DFT results

compound  case  method  result
Al(CH3)2Cl adsorbed on Al-terminated θ-CuAl2(001) precovered with 15.7 Al per nm²  1.46 nm² cell  rev-vdW-DF2  shortest Al(adsorbate)–Al(surface) bond length 2.69 Å; smallest bond length between Cl of the adsorbate and Al of the surface 2.31 Å; intramolecular Al–C bond length of the adsorbed species 1.97 Å; intramolecular Al–Cl bond length of the adsorbed species 2.38 Å
Al(Me-amd) adsorbed on Al/Sc-terminated Al3Sc(111)  Me-amd: N,N'-dimethylacetamidinate  rev-vdW-DF2  shortest Al(adsorbate)–Al(surface) bond length 2.52 Å; smallest bond length between Al of the adsorbate and Sc of the surface 3.25 Å; smallest bond length between N of the adsorbate and Sc of the surface 2.26 Å; largest C-N bond length inside the adsorbate 1.47 Å; carbon–carbon bond length in the adsorbate 1.51 Å; intramolecular Al–N bond length of the adsorbed species 1.88 Å